Simulation summary

| Formula | Space group | System | Theory | Remark | Substitution energy [eV] |
|---|---|---|---|---|---|
| InGa2BAs4 | R3m | Zn substituting for In, 1 in 4 | HSE06 | - | -0.2 |
| half-Heusler TiPtGe | F-43m | Ru substituting for Ge, 1 in 8 | PBEsol | - | 4.0 |
| orthorhombic Cd<sub>2</sub>F<sub>5</sub>K | Immm, #71 | oxygen-for-fluorine substitution (O<sub>F</sub>) (3-fold site), substituted fraction x = 1/20 | SevenNet-0+D3(BJ) (machine-learned potential) | - | 3.3 |
| HfNAt | - | C substituting for N in a sheet, 1 in 8 | r2SCAN+D3(BJ) | - | 3.8 |
| CaPd2Ga3 | P6/mmm | Ta substituting for Ca, 1 in 6 | PET-MAD-S 1.6 (machine-learned potential) | - | 3.0 |
| rhombohedral HfP<sub>2</sub>Sr | R3m, #160 | germanium-for-phosphorus substitution (Ge<sub>P</sub>) (6-fold site), substituted fraction x = 1/14 | PBEsol | - | 1.9 |
| tetragonal MoPd<sub>6</sub>Zn | P4/mmm, #123 | tungsten-for-molybdenum substitution (W<sub>Mo</sub>), substituted fraction x = 1/4 | GAM | - | 0.2 |
| Nb2Si3C5 | P3m1 | Ge substituting for C (site 3 of 5), 1 in 20 | PET-MAD-S 1.6 (machine-learned potential) | - | 3.6 |
| monoclinic AlAu<sub>2</sub>Zn<sub>2</sub> | P2/c, #13 | silicon-for-aluminum substitution (Si<sub>Al</sub>), substituted fraction x = 1/6 | SevenNet-0 (machine-learned potential) | doubtful | 0.9 |
| monoclinic Be<sub>2</sub>Cd<sub>2</sub>S<sub>7</sub>Zn<sub>3</sub> | Cm, #8 | copper-for-cadmium substitution (Cu<sub>Cd</sub>) (site 2 of 2), substituted fraction x = 1/6 | r²SCAN | - | 1.5 |
| tetragonal HfO<sub>8</sub>SiSn<sub>2</sub> | I-4m2, #119 | gallium-for-silicon substitution (Ga<sub>Si</sub>), substituted fraction x = 1/4 | HSE06 | doubtful: it includes the strain energy of another functional's geometry | 6.4 |
| cubic Y2O3 | Ia-3 | Ba substituting for Y (site 1 of 2), 1 in 16 | PBEsol | - | 5.3 |
| tetragonal GaZn<sub>2</sub> | I4/mmm, #139 | indium-for-gallium substitution (In<sub>Ga</sub>), substituted fraction x = 1/9 | optPBE-vdW | doubtful: it includes the strain energy of another functional's geometry | 0.3 |
| Ta2Mo3CrC6 | P3m1 | B substituting for C (site 1 of 6), 1 in 24 | PBEsol | - | 1.0 |
| tetragonal Cu<sub>3</sub>In<sub>2</sub>PdZr<sub>2</sub> | P-4m2, #115 | silver-for-indium substitution (Ag<sub>In</sub>), substituted fraction x = 1/8 | r²SCAN | - | 0.9 |
| triclinic CNTi<sub>2</sub> | P-1, #2 | phosphorus-for-carbon substitution (P<sub>C</sub>) (site 1 of 2), substituted fraction x = 1/6 | LDA | doubtful: it includes the strain energy of another functional's geometry | 1.8 |
| hexagonal C<sub>2</sub>PSnTi<sub>4</sub> | P-6m2, #187 | tantalum-for-titanium substitution (Ta<sub>Ti</sub>) (site 2 of 2), substituted fraction x = 1/16 | HSE06 | - | 0.4 |
| hexagonal AsLaPt | P6<sub>3</sub>/mmc, #194 | silver-for-platinum substitution (Ag<sub>Pt</sub>), substituted fraction x = 1/8 | LDA | doubtful: it includes the strain energy of another functional's geometry | 1.4 |
| trigonal RuTa<sub>2</sub> | P-3m1, #164 | hafnium-for-tantalum substitution (Hf<sub>Ta</sub>) (next to 5 Ru and 3 Ta), substituted fraction x = 1/24 | mBEEF | doubtful: it includes the strain energy of another functional's geometry | -0.3 |
| trigonal F<sub>6</sub>GaSnTl | P3, #143 | antimony-for-tin substitution (Sb<sub>Sn</sub>), substituted fraction x = 1/6 | PBEsol | - | 3.0 |
| triclinic Hf<sub>2</sub>SiZn | P-1, #2 | nickel-for-silicon substitution (Ni<sub>Si</sub>), substituted fraction x = 1/8 | PET-OMat-S (machine-learned potential) | - | 1.4 |
| rhombohedral Ag<sub>3</sub>Al<sub>2</sub>Cu<sub>2</sub> | R3m, #160 | iron-for-copper substitution (Fe<sub>Cu</sub>) (next to 6 Ag and 6 Cu), substituted fraction x = 1/8 | r²SCAN | - | 0.7 |
| MgTi3C | Pm-3m | In substituting for Mg, 1 in 8 | HSE06 | - | -1.4 |
| rhombohedral Ag<sub>2</sub>BiBr<sub>6</sub>Na | R3, #146 | zinc-for-sodium substitution (Zn<sub>Na</sub>), substituted fraction x = 1/4 | WC | doubtful: it includes the strain energy of another functional's geometry | 3.1 |
| hexagonal Al<sub>5</sub>W | P6<sub>3</sub>22, #182 | copper-for-tungsten substitution (Cu<sub>W</sub>), substituted fraction x = 1/6 | r2SCAN+rVV10 | - | 2.0 |
| monoclinic As<sub>3</sub>Ra | C2/m, #12 | cesium-for-radium substitution (Cs<sub>Ra</sub>), substituted fraction x = 1/8 | r2SCAN+SOC | doubtful: it includes the strain energy of another functional's geometry | 1.5 |
| tetragonal O<sub>6</sub>Ru<sub>2</sub>Zn | P4<sub>2</sub>/mnm, #136 | iridium-for-ruthenium substitution (Ir<sub>Ru</sub>), substituted fraction x = 1/8 | HSE06 | doubtful: it includes the strain energy of another functional's geometry | 0.5 |
| orthorhombic CuMgSb | Cmc2<sub>1</sub>, #36 | tin-for-antimony substitution (Sn<sub>Sb</sub>), substituted fraction x = 1/8 | HSE06 | - | 0.5 |
| L10 FeNi | P4/mmm, #123 | bismuth-for-iron substitution (Bi<sub>Fe</sub>), substituted fraction x = 1/16 | PBEsol | - | 1.7 |
| rhombohedral Mo<sub>6</sub>Ta | R-3, #148 | zirconium-for-tantalum substitution (Zr<sub>Ta</sub>), substituted fraction x = 1/5 | r²SCAN | - | 0.6 |
| rhombohedral Al<sub>2</sub>Mo<sub>3</sub>Ti<sub>3</sub> | R32, #155 | lead-for-molybdenum substitution (Pb<sub>Mo</sub>), substituted fraction x = 1/12 | PBEsol | - | 0.8 |
| orthorhombic Ag<sub>2</sub>SnTe<sub>3</sub> | Fdd2, #43 | iodine-for-tellurium substitution (I<sub>Te</sub>) (site 1 of 3), substituted fraction x = 1/12 | LDA | doubtful: it includes the strain energy of another functional's geometry | -0.2 |